{"compound": "AsH3 adsorbed on bare Cu(100)", "system": "coverage 0.99 per nm², intact", "method": "RPBE", "remark": "the same calculation in r2SCAN+rVV10 missed its lab check", "energy of adsorption, negative when adsorption is favorable [eV]": -0.20}
{"compound": "nickel monoaluminide", "space_group": "Pm-3m", "system": "atomic H_ads on the (110) face, unreconstructed vicinal (5 4 -1) surface, steps along [1-11], terrace width 10.5 Å, one H per 9.9 Å of step length, H at a step site, bound to 1 step-edge and 1 step-foot Ni atoms", "method": "PBEsol", "remark": "not checked against measurements; on a coarse k-mesh; may be a saddle", "relative energy ΔE with respect to the preferred site at the step [eV]": 0.12}
{"compound": "corundum (alumina)", "system": "Nb substitutional on Al, charge +1, spin 1/2, about C1 symmetry, nucleus: Al with 6 O at 1.84 to 1.98 Å, 3.29 Å from the atom with the most spin", "method": "HSE06", "remark": "the isotropic part lacks core polarization", "aluminum-27 A-tensor principal value closest to zero [MHz]": 18.6, "principal ²⁷Al hyperfine coupling of second-largest magnitude [MHz]": 19.0, "largest-magnitude principal value of the ²⁷Al hyperfine tensor [MHz]": 22.9}
{"compound": "otherwise clean InSb(110) surface", "system": "reaction CH3* + H* → CH4(g) (recombinative desorption) at two top atoms that face each other across a trough (In-CH3 and Sb-H), cell cross-section 1.80 nm² parallel to the surface", "method": "transition-state theory on RPBE//r²SCAN+rVV10", "remark": "r2SCAN+rVV10 missed its lab check on barriers", "log10 of the rate constant in s⁻¹ at 300 °C": 4.3, "log10 of the rate constant in s⁻¹ at 400 °C": 5.4, "log10 of the rate constant in s⁻¹ at 500 °C": 6.3}
{"compound": "indium gallium oxide (amorphous, 2 In per 1 Ga)", "system": "In atom (bonded to 5 O; 2.52 Å from the defect) at interstitial H (charge -1; as H on metal; nearest metals Ga at 1.6 Å, In at 2.5 Å, In at 2.8 Å, In at 3.0 Å and Ga at 3.2 Å)", "method": "r²SCAN", "remark": "such values missed their lab check, which had only other elements; a learned potential made the glass; usually not the lowest form at this charge", "quadrupole coupling constant C_Q of ¹¹⁵In [MHz]": 170, "asymmetry parameter η of the electric field gradient tensor": 0.15}
{"compound": "prereaction complex for gas-phase formation of PtF₂(CO)₂ and CH₄ from Pt(CH₃)F(CO)₂ and HF by protonolysis", "system": "S = 0", "method": "r²SCAN-D4//ωB97X-D3(BJ)", "remark": "not checked against measurements", "H_rel (298 K, separated reactants as zero) [kJ/mol]": -48.7}
{"compound": "tungsten disilicide", "space_group": "I4/mmm", "system": "Be diffusion via vacancies, at a Si lattice site with a paired Si vacancy, rich limits bounded by the pure elements or by spontaneously forming vacancies, no competing compounds included", "method": "optB86b-vdW on r²SCAN geometries", "remark": "the same calculation in r2SCAN missed its lab check; may not be converged with the cell's size; diffusion in real samples may be far faster", "activation energy of diffusion with equilibrium vacancies, W-rich [eV]": 2.47, "activation energy of diffusion with equilibrium vacancies, Si-rich [eV]": 2.93}
{"compound": "amorphous indium gallium zinc oxide with an atomic ratio of In:Ga:Zn = 2:1:3", "system": "O atom (bonded to 2 In, 1 Ga and 2 Zn; 3.34 Å from the defect) at an O vacancy (charge +2; the missing O was bonded to 2 In and 1 Zn; nearest metals In at 2.3 Å, In at 2.5 Å, Zn at 2.8 Å, Ga at 2.9 Å and Ga at 3.0 Å)", "method": "r²SCAN", "remark": "not checked against measurements; a learned potential made the glass; without the cell's charged background, about 0.2 eV higher per unit of positive charge; with the core hole its sign may differ", "initial-state O 1s core-level binding energy shift relative to the O average in the defect-free film [eV]": 0.17, "change in the atom's initial-state O 1s binding energy on introducing the defect [eV]": -0.02}
{"compound": "bare β-Ga₂O₃ (010) surface", "system": "surface O atom (bonded to 2 Ga, and to Al of the adsorbate; 0.4 Å above the adsorbate-free surface's top heavy atom) beside reacted AlCl3 (split into AlCl2 (on Ga and O) and Cl (on Ga)), θ = 0.73 nm⁻²", "method": "PBEsol ΔSCF on r²SCAN+rVV10 geometries", "remark": "its lab check passed, but had no case like this; the surface is metastable, as it has a lower form; other products may be lower", "O 1s core-level binding energy (CLBE, from the surface's pre-adsorption vacuum level, aligned to one measured peak) [eV]": 537.90, "O 1s chemical shift referenced to the substrate's own O 1s line [eV]": 1.48}
{"compound": "(CH₃)₂NNH₂ adsorbed on CO-precovered Ru(0001) with 9.8 CO per nm²", "system": "1.02 nm² of surface per periodic cell", "method": "rev-vdW-DF2", "remark": "this method missed its lab check on clean surfaces; the layer rearranges into a higher form than its reference, and a lower one may exist", "Ead (negative = bound) [eV]": -1.54, "weakening of adsorption relative to the clean surface (positive if weaker) [eV]": 0.26}
{"compound": "the aqueous conversion of [Sr(H3SiO4)(OH)(H2O)6] (distorted dodecahedral, singlet, ligand bound by 1 OH, protonated at O ×2 and coordinated O) to [Sr(H2SiO4)(H2O)6] (dodecahedral, singlet, ligand bound by 2 O, protonated at O ×2)", "system": "balanced by liquid water; ligand, in any protonation state: silicate", "method": "ωB97M-V/SMD//B3LYP-D4 with no outer waters", "remark": "not checked against measurements", "standard Gibbs energy difference (products − reactants) at 25 °C [kJ/mol]": -1.0}
{"compound": "an O vacancy near the interface of HfSiO4 on Si(001)", "system": "0.7 Å into the amorphous HfSiO4 from interface 2, the lower (001) face of Si against HfSiO4, at a site bonded to 2 Hf + 1 Si", "method": "HSE06", "remark": "one site in one model; one charge is only metastable; this method missed its lab check; includes rebonding", "ΔQ (+1/0) [amu^½ Å]": 11.8}
{"compound": "amorphous indium gallium zinc oxide with an atomic ratio of In:Ga:Zn = 5:1:6", "system": "Zn atom (bonded to 4 O; 2.62 Å from the defect) at interstitial H (charge -1; as a hydroxyl; nearest metals Ga at 2.4 Å, In at 2.5 Å, Ga at 2.5 Å, Zn at 2.6 Å and Zn at 2.6 Å)", "method": "LAK on r²SCAN geometries", "remark": "such values missed their lab check; a learned potential made the glass; it may ionize in a larger cell; metals trap two of the electrons, and in HSE06 such forms are almost never as stable as charge +1; includes a lasting rearrangement of the glass", "⁶⁷Zn C_Q [MHz]": -5.3}
{"compound": "solid Cr(C6H9)(C5H5)(CO)2 (C6H9 has SMILES C1=CCCC[CH-]1)", "system": "molecular solid, P21/c, 4 f.u. per primitive cell", "method": "rev-vdW-DF2", "remark": "this method missed its lab check on differences between like compounds; probably too high, as the crystal has no thermal expansion or disorder", "ΔS_sub(298 K, 1 bar) [J/(mol K)]": 209}
{"compound": "indium zinc oxide (amorphous, 5 In per 1 Zn)", "system": "In atom (with a share of the trapped electrons; neighbours O at 2.05, 2.06 and 2.43 Å; nearest metal In at 2.91 Å; 2.26 Å from the defect) at an O vacancy (charge 0; the missing O was bonded to 3 In; nearest metals In at 2.3 Å, In at 2.3 Å, In at 2.4 Å, In at 2.8 Å and In at 3.2 Å)", "method": "r²SCAN ΔSCF", "remark": "not checked against measurements; a learned potential made the glass", "EB(In 3d) − ⟨EB(In 3d, defect-free film)⟩ [eV]": 0.02}
{"compound": "IGZO", "space_group": "P2/m", "system": "N substitutional on O neighboring a Sn substitutional on Ga, ordered-cation model, O site with local environment Ga×2, Zn×2, mean 2.03 Å, N↑ − N↓ equivalent to 1 μB at q = +3 and 0 μB at q = +2", "method": "DD-r²SCAN", "remark": "one charge is never the lowest (negative U); the pair isn't bound at some charges; such values missed their lab check", "vertical optical emission energy, conduction band to defect, charge +3 before capture [eV]": 1.37, "E_abs for hole photoemission to the valence band from q = +3 (vertical) [eV]": 2.71}
{"compound": "chlorinated monoclinic HfO₂(-111) bearing 2.3 terminal Cl/nm² and 6.9 μ-Cl/nm²", "system": "recoil ejection of HfCl from the surface, Hf at z_top − 2.88 Å (z_top = highest atom), HfCl kicked as one unit along the outward normal with its shared ligands, bonded to the surface via 6 Hf-O, 1 Hf-Cl and 1 Cl-Hf, A = 1.31 nm², T = 0 K, 15.58 eV recoil, single trajectory, fragment = kicked atoms + ligands that went with them − any that came off", "method": "r²SCAN molecular dynamics", "remark": "may be off, as the trajectory didn't conserve energy well", "μ of the departing fragment within its integration spheres at 344.68 fs [μ_B]": 0.00, "μ of the departing fragment within its integration spheres at 392.68 fs [μ_B]": 0.03}
{"compound": "O vacancy with added F near the amorphous La₂O₃/amorphous SiO₂ interface", "system": "z = 0.5 Å into amorphous La₂O₃, with z = 0 at interface 1", "method": "r²SCAN", "remark": "one site in one model; one charge is only metastable; includes a wider rearrangement of the stack; the same calculation in HSE06 missed its lab check", "E(+1/0) − EV, with EV of amorphous La₂O₃ [eV]": 3.78}
{"compound": "reaction Ir(C2H4)2(acac)(g) → Ir(s) + C2H4(g) + 5/2 C2H2(g) + 2 CO(g) + 3 H2(g)", "system": "acac: acetylacetonate", "method": "optB88-vdW//rev-vdW-DF2", "remark": "this method missed its lab check, putting depositions too far uphill", "electronic energy change of the reaction, ΔE [eV]": 8.41, "reaction free energy at 200 °C with each gas at 1 bar [eV]": 2.11, "reaction free energy at 300 °C with each gas at 1 bar [eV]": 1.01, "reaction free energy at 400 °C with each gas at 1 bar [eV]": -0.09}
{"compound": "SiH2Cl2 adsorbed on Si-terminated NiSi2(111) precovered with 1.7 PF3 per nm²", "system": "1.15 nm² cell", "method": "rev-vdW-DF2", "remark": "this method missed its lab check on clean surfaces; an adsorbed state may be short-lived", "Ead (negative = bound) [eV]": -0.40, "weakening of adsorption relative to the clean surface (positive if weaker) [eV]": -0.04}
{"compound": "layered hexagonal GaN alloyed with Sr and Zr (4.17% and 4.17% of the cation sublattice, respectively), flat layers imposed", "system": "σ = 0, single SQS configuration, Ga₄₄Sr₂Zr₂N₄₈", "method": "LDA", "remark": "not checked against measurements", "cell parameter a [angstrom]": 3.338, "c-axis lattice constant [angstrom]": 4.676}
{"compound": "amorphous In-Ga-Zn oxide (In:Ga:Zn = 4:1:1)", "system": "In atom (bonded to 6 O at 2.06 to 2.44 Å), defect-free, quenched sample 7", "method": "HSE06 on r²SCAN geometries", "remark": "such values missed their lab check, which had only other elements; a learned potential made the glass; the sign means little, as η is near 1", "quadrupole coupling constant C_Q of ¹¹⁵In [MHz]": 179}
{"compound": "C-type yttrium oxide", "system": "Hf substitutional on Y, on Y bonded to 6 O at 2.28 Å on average, magnetization 1 μB per cell at charge 0 and 0 μB per cell at charge -1, not the lowest-energy form at charge -1", "method": "DD-r²SCAN", "remark": "a lower electronic state was found; such values missed their lab check", "relaxation energy in charge state 0, from the equilibrium geometry of charge state -1 [eV]": 0.96, "S (q = 0, from the q = -1 geometry)": 23, "1D effective phonon energy ħΩ, charge 0, 0/-1 CCD [meV]": 35, "relaxation energy in charge state -1, from the equilibrium geometry of charge state 0 [eV]": 0.77, "S (q = -1, from the q = 0 geometry)": 19, "1D effective phonon energy ħΩ, charge -1, 0/-1 CCD [meV]": 32}
{"compound": "Mo", "space_group": "Im-3m", "system": "cleavage through a sheet of Nb on Mo sites in the (100) plane, 2.52 Nb per nm² or 1 per 4 primitive cells of the plane, neutral cell, cut between atomic planes 1.58 Å apart", "method": "r²SCAN", "remark": "not checked against measurements; may be of another magnetic state; r2SCAN probably overstates the clean faces' magnetism", "ideal work of separation to form two relaxed surfaces [J/m^2]": 6.76}
{"compound": "bare (0001)-oriented titanium surface", "system": "ordered monolayer of the amine C4H11N (R-NH2 → RNH2*, R = butyl), coverage 4.49 molecules nm⁻², 1 per surface cell", "method": "rev-vdW-DF2", "remark": "this kind of calculation missed its lab check; r2SCAN+rVV10's magnetism here may be an artefact; such changes were mostly too negative; without spin, though the layer may be magnetic", "work function change upon coating [eV]": -2.66}
{"compound": "gas-phase oxidative-addition pathway from RhCl(CO)₂ + Cl₂ to RhCl₃(CO)₂", "method": "PBE0-D3(BJ) on a saddle from the learned potential OrbMol-v2", "remark": "not checked against measurements; DFT didn't confirm this saddle", "electronic energy change from the separated reactants to the transition structure on the singlet potential energy surface [kJ/mol]": -26.0}
{"compound": "copper dialuminide", "space_group": "I4/mcm", "system": "phosphorus atoms randomly occupying aluminum lattice sites, 18% of Al sites, equivalent to 11.9 per 100 total lattice sites, no thermal vibrations, isotropic average", "method": "r²SCAN + Kubo-Greenwood on PBEsol geometries", "remark": "many defects may have changed form on relaxing; not fully relaxed", "residual resistivity ρ0 [μΩ·cm]": 67.3, "ratio of residual resistivity ρ0 to defect content [μΩ cm per % of sites]": 5.7}
{"compound": "splitting of surface-bound CH₃CH₂I into surface-bound CH₃CHI and H on the rhodium (111) surface already carrying 1.9 cyclopentadienyl ligands per square nanometer", "system": "1.57 nm² of surface per periodic cell", "method": "harmonic transition-state theory on RPBE//rev-vdW-DF2", "remark": "only an estimate, as no saddle converged; may be too fast, as any rise to the separated fragments isn't counted; a reactant or product has no intact minimum; further bonds break past the saddle; the reactant is unbound in this method, so this means little", "log10(k1/s⁻¹), forward step, T = 200 °C": 6.9, "log10(k1/s⁻¹), forward step, T = 300 °C": 7.9, "log10(k1/s⁻¹), forward step, T = 400 °C": 8.6}
{"compound": "unsupported 6-cation-layer HfO₂ (001) slab cleaved from the monoclinic P21/c phase", "system": "Be-doped on Hf sites in a 2×1 cell, 1 Be and 1 O vacancy per 53 Å² cell, bare, dopants in the outermost cation layer", "method": "r²SCAN+rVV10", "remark": "this method missed its lab check; the doped film is only metastable with the dopants in the middle", "E_seg(Be) vs. slab center, negative means segregation is favored [eV per Be]": -2.622}
{"compound": "SiH2I2 adsorbed on Si-terminated CoSi2(111) precovered with 3.4 (EtCp) per nm²", "system": "1.49 nm² cell", "method": "RPBE//rev-vdW-DF2", "remark": "the same calculation in rev-vdW-DF2 missed its lab check on clean surfaces; the layer has a lower arrangement that the search missed; the clean surface's cell may differ in width", "weakening of adsorption relative to the clean surface (positive if weaker) [eV]": 0.08}
{"compound": "amorphous SiO2 with 4.1 OH per nm²", "system": "band of the Si-O stretch of OH bonded to Si (mixed with the motion of the slab's own bonds; the higher in wavenumber of 2 such; one mode per cell) at the reacting site before the step O-H* + O-Si(nPr)Cl2* → (O)2Si(nPr)Cl* + HCl (earlier: Si(nPr)Cl3 binds at O-H and loses Cl as HCl), 1.5 nm² cell", "method": "rev-vdW-DF2", "remark": "not checked against measurements; one small patch, and a learned potential made the glass", "IR intensity per cell with the field normal to the surface [km/mol]": 140}
{"compound": "gas-phase oxidative-addition pathway from IrH(PF₃)₃ + N₂H₄ to IrH(NH₂)₂(PF₃)₃", "method": "PW6B95-D3(BJ)//ωB97X-D3(BJ)", "remark": "the same calculation in ωB97M-V missed its lab check on transition metals' reaction enthalpies; a species has a lower, rearranged form; strong spin-orbit coupling is left out; a species is a high-lying triplet, not what would really form", "ΔH_rxn at 298 K [kJ/mol]": 95.4}